Simulation summary

At the RPBE on rescaled r2SCAN geometries level, C trapped at a vacancy of Al in Ti₂AlN (P6₃/mmc) (C coordinated by 3 Ti and 2 Al) (remark: not checked against measurements; the lowest interstitial has a host atom off its site, which may take a high barrier to reach; in the undisturbed crystal it would dissolve less, bind to vacancies more strongly and perhaps move faster; a site further from the vacancy may bind it more) shows a ZPE-uncorrected E_bind(C_i–vacancy) with attraction taken as positive of -0.20 eV and an energy released when the vacancy captures an interstitial C atom (positive if exothermic, with r²SCAN zero-point correction) of -0.15 eV.
At the DFT-r2SCAN level, C trapped at a vacancy of Ti in titanium nitride (Fm3̄m) (1 N neighboring C, with off-lattice displacement of host N) (remark: not checked against measurements) shows a ZPE-uncorrected E_bind(C_i–vacancy) with attraction taken as positive of 1.20 eV and an interstitial C–vacancy binding energy including zero-point energy (positive = attractive) of 1.17 eV.
According to PBEsol on rescaled r2SCAN geometries, C trapped at a vacancy of Ti in titanium disilicide (Cmcm) (C coordinated by 3 Si and 2 Ti) (remark: not checked against measurements) has a ZPE-uncorrected E_bind(C_i–vacancy) with attraction taken as positive of 0.58 eV and an energy released when the vacancy captures an interstitial C atom (positive if exothermic, with r²SCAN zero-point correction) of 0.58 eV.
At the RPBE on rescaled r2SCAN geometries level, C trapped at a vacancy of Al in Ru₂Al₃ (I4/mmm) (lowest-energy Al site, C coordinated by 4 Ru and 1 Al) (remark: not checked against measurements) shows a ZPE-uncorrected E_bind(C_i–vacancy) with attraction taken as positive of 2.08 eV and an energy released when the vacancy captures an interstitial C atom (positive if exothermic, with r²SCAN zero-point correction) of 2.09 eV.